Within PBE+D3(BJ), tetragonal MgSn$_{5}$O$_{6}$ (No. 99) (ε$_{biax}$ = -1.5% in the (001) plane) (remark: doubtful: the gap is so narrow that the bands may be inverted) is found to have a conduction-band effective mass of 0.35 mₑ.
Within LDA, monoclinic Li$_{2}$TaNbO$_{6}$ (No. 12) is found to have a conduction-band effective mass of 1.39 mₑ.
H$_{4}$NF phase I (ε$_{biax}$ = +0.5% in the (0001) plane) was studied in PBEsol, where its conduction-band effective mass equals 0.55 mₑ.
Within PBE, rhombohedral NaSr$_{3}$BiO$_{6}$ (No. 167) (+2.4% axial strain in the [1$\bar{1}$00] direction) is found to have a conduction-band effective mass of 0.44 mₑ.